{"formula": "Mg6Ni3Fe2O12", "sg": "C2", "xc": "r2SCAN+U", "rigidity modulus [GPa]": 112, "elastic modulus (E) [GPa]": 275}